Simulation summary

AgGaSn2 (P4/mmm), Ge replacing Sn (Ge(Sn)), 12.5% Ge substitution by DFT-HSE06 (remark: doubtful) → density of states within about 0.4 eV of the Fermi level 0.308 states/eV per atom
MgFe2 (Fd-3m), neutral Mg vacancy, 24-atom cell by DFT-PBEsol → density of states within about 0.4 eV of the Fermi level 1.015 states/eV per atom, spin polarisation near the Fermi level -22.84 %, net spin moment of the cell 27.25 μB, largest spin moment on one atom 1.796 μB
alpha-SnO, Br replacing O (Br(O)), sublattice concentration 1/16 by DFT-r2SCAN → density of states within about 0.4 eV of the Fermi level 0.108 states/eV per atom
YIrAl4Si2 (P4/mmm), Pd substituting for Ir, 1 in 4 by DFT-HSE06 → density of states within about 0.4 eV of the Fermi level 0.242 states/eV per atom
SrPtCuGa2 (Cmme) by r2SCAN+rVV10 → density of states within about 0.4 eV of the Fermi level 0.436 states/eV per atom
Ca2MgPd3Sb4 (P-4m2), Y replacing Ca (Y(Ca)), sublattice concentration 1/8 by SG4 → density of states within about 0.4 eV of the Fermi level 0.349 states/eV per atom
Sc2CoAl3 (P63/mmc), neutral Co on the Sc site (Co(Sc)), 36 atoms per supercell by r2SCAN+rVV10 (remark: doubtful: the cells may be in different spin or electronic states, so their differences needn't come from the stated change) → density of states within about 0.4 eV of the Fermi level 0.554 states/eV per atom
Ta4Rh3 (P6/mmm) by HSEsol → density of states within about 0.4 eV of the Fermi level 0.572 states/eV per atom
MnFeSn4 (I422), Re replacing Mn (Re(Mn)), sublattice concentration 1/4 by DFT-PBEsol → density of states within about 0.4 eV of the Fermi level 0.614 states/eV per atom, spin polarisation near the Fermi level -28.10 %, net spin moment of the cell 12.7 μB, largest spin moment on one atom 2.355 μB
Fe7Pt3Ni2 (P2/m), W replacing Fe (W(Fe)) (site 4 of 5), sublattice concentration 1/14 by DFT-HSE06 → density of states within about 0.4 eV of the Fermi level 0.336 states/eV per atom, spin polarisation near the Fermi level -22.34 %, largest spin moment on one atom 3.447 μB
hexagonal WC (P-6m2) by HSE12 → density of states within about 0.4 eV of the Fermi level 0.081 states/eV per atom
La3Pt2Si4 (C2/m) by DFT-PBEsol → density of states within about 0.4 eV of the Fermi level 0.600 states/eV per atom
Pd3In (Fmmm) by DFT-HSE06 → density of states within about 0.4 eV of the Fermi level 0.286 states/eV per atom
Zr3PdCu2Al3 (P-62m), Au substituting for Cu, 1 in 12 by DFT-r2SCAN → density of states within about 0.4 eV of the Fermi level 0.494 states/eV per atom
Sc2Ni6B (Fm-3m) by DFT-HSE06 (remark: doubtful: the average over energy may be far from the value at the Fermi level itself, and can even change the other way) → density of states within about 0.4 eV of the Fermi level 0.404 states/eV per atom
Sn4Se3STe4 (Cm) by r2SCAN+rVV10 → density of states within about 0.4 eV of the Fermi level 0.243 states/eV per atom, energy of mixing from SnSTe and SnSeTe in the P21/m structure 0.747 meV/atom
TiAl3 (I4/mmm), Hg replacing Al (Hg(Al)) (site 1 of 5), 4.17% Hg substitution by DFT-HSE06 → density of states within about 0.4 eV of the Fermi level 0.316 states/eV per atom
PtAg (Pmmn) by DFT-r2SCAN → density of states within about 0.4 eV of the Fermi level 0.418 states/eV per atom
Zr4Co7Ge6 (Im-3m), Sb substituting for Ge, 1 in 12 by DFT-HSE06 → density of states within about 0.4 eV of the Fermi level 0.439 states/eV per atom
ZrIr2Cu (P4/mmm), neutral Cu vacancy, 32-atom cell by DFT-HSE06 → density of states within about 0.4 eV of the Fermi level 0.594 states/eV per atom
Ru2NiCuAl4 (Cm), Co substituting for Ni, 1 in 4 by DFT-r2SCAN → density of states within about 0.4 eV of the Fermi level 0.348 states/eV per atom
La4Ni3Sb8 (Fmm2) by BEEF-vdW → density of states within about 0.4 eV of the Fermi level 0.598 states/eV per atom
Pd5Ag (P4/mmm), neutral O interstitial, 54-atom cell by r2SCAN+D3(BJ) → density of states within about 0.4 eV of the Fermi level 1.314 states/eV per atom
Ti5IrGa2 (I4/mmm), neutral Ga on the Ti site (Ga(Ti)) (next to 2 Ga, 4 Ir and 8 Ti), 32 atoms per supercell by MGGAC → density of states within about 0.4 eV of the Fermi level 0.764 states/eV per atom
MgRhCu2 (P4/mmm) by DFT (LDA) → density of states within about 0.4 eV of the Fermi level 0.519 states/eV per atom
Hf4InGaN2 (P-6m2), C substituting for N, 1 in 8 by DFT-r2SCAN → density of states within about 0.4 eV of the Fermi level 0.315 states/eV per atom
Sc3Pd2Cu (P-3m1) by r2SCAN+SOC → density of states within about 0.4 eV of the Fermi level 0.660 states/eV per atom
HfSeTe (C2/m), neutral Hf interstitial, 36-atom cell by optB88-vdW → density of states within about 0.4 eV of the Fermi level 0.333 states/eV per atom
SnGe (R3m) by DFT-PBEsol → density of states within about 0.4 eV of the Fermi level 0.077 states/eV per atom
NbRhAs2 (Pnma) by DFT-r2SCAN → density of states within about 0.4 eV of the Fermi level 0.452 states/eV per atom
LaIr2GaGe (P4/nmm), neutral Ga self-interstitial (Ga(i)), 30 atoms per supercell by DFT-HSE06 → density of states within about 0.4 eV of the Fermi level 0.342 states/eV per atom
Nb4BC7 (P-6m2) by DFT (LDA) → density of states within about 0.4 eV of the Fermi level 0.367 states/eV per atom